Simulation summary

r²SCAN+rVV10 gives Cd(C2H6OS)2(SCN)2 (space group P-1) a highest phonon frequency of 3154 cm-1, a mean phonon frequency of 993 cm-1, a Debye temperature of the mean phonon frequency of 1904 K, a widest phonon gap of 865 cm-1, a zero point energy of 184.6 meV/atom and an isochoric specific heat at 298 K of 0.867 J/(g K).
r²SCAN+U predicts that iron dititanate (FeTi2O5) (space group C2/c) has a highest phonon frequency of 858 cm-1, a highest longitudinal phonon frequency at gamma of 848 cm-1, a mean phonon frequency of 369 cm-1, a Debye temperature of the mean phonon frequency of 708 K, a widest phonon gap of 0 cm-1 and a zero point energy of 68.6 meV/atom.
DFT (r2SCAN) gives Pb2(BO3)F (space group P6_3/m) a highest phonon frequency of 1344 cm-1, a mean phonon frequency of 368 cm-1, a Debye temperature of the mean phonon frequency of 706 K, a widest phonon gap of 273 cm-1, a zero point energy of 68.4 meV/atom and an isochoric specific heat at 298 K of 0.268 J/(g K).
DFT (r2SCAN) gives BaGaH5 (space group P2_1) a highest phonon frequency of 2013 cm-1, a highest longitudinal phonon frequency at gamma of 2013 cm-1, a mean phonon frequency of 712 cm-1, a Debye temperature of the mean phonon frequency of 1366 K, a widest phonon gap of 866 cm-1 and a zero point energy of 132.4 meV/atom.
DFT (r2SCAN) gives Li3Al(BO3)2 (space group P-1) a highest phonon frequency of 1490 cm-1, a highest longitudinal phonon frequency at gamma of 1490 cm-1, a mean phonon frequency of 552 cm-1, a Debye temperature of the mean phonon frequency of 1059 K, a widest phonon gap of 111 cm-1 and a zero point energy of 102.7 meV/atom.
DFT (r2SCAN) predicts that Li2AgSbS4 (space group I-4) has a highest phonon frequency of 405 cm-1, a highest longitudinal phonon frequency at gamma of 405 cm-1, a mean phonon frequency of 219 cm-1, a Debye temperature of the mean phonon frequency of 420 K, a widest phonon gap of 54 cm-1 and a zero point energy of 40.7 meV/atom.
DFT (r2SCAN) predicts that L12 Fe3Ga has a highest phonon frequency of 314 cm-1, a mean phonon frequency of 205 cm-1, a Debye temperature of the mean phonon frequency of 394 K, a widest phonon gap of 0 cm-1, a zero point energy of 38.2 meV/atom and an isochoric specific heat at 298 K of 0.386 J/(g K).
DFT (r2SCAN) predicts that Rb2Zn3S4 (space group Ibam) has a highest phonon frequency of 337 cm-1, a mean phonon frequency of 165 cm-1, a Debye temperature of the mean phonon frequency of 316 K, a widest phonon gap of 22 cm-1, a zero point energy of 30.7 meV/atom and an isochoric specific heat at 298 K of 0.424 J/(g K).